Sc$_2$S$_2$BrCl in Pmm2, #25
functional: r²SCAN+rVV10
electron mass within layers: 1.6 m_e
electron density of states mass: 3.5 m_e
effective density of conduction states at 300 K: 1.6e+20 per cm³
distance to the next conduction band: 0.01 eV
hole mass: 0.73 m_e
hole mass within layers: 0.49 m_e

MgMn$_2$Au$_4$Al in P4/mmm, #123
functional: r2SCAN
mean Bader basin volume (Mg): 5.5 Å³
mean Bader basin volume (Mn): 11.4 Å³
mean Bader basin volume (Au): 24.1 Å³
mean Bader basin volume (Al): 7.6 Å³